Simulation summary

BaLaThCu3Sb4 (#24) / r2SCAN+rVV10 / magnetic moment 0.00 μ_B/atom
NH4Al6(C3H6ON5)F20·H2O (#1) / r2SCAN+rVV10 / magnetic moment 0.00 μ_B/atom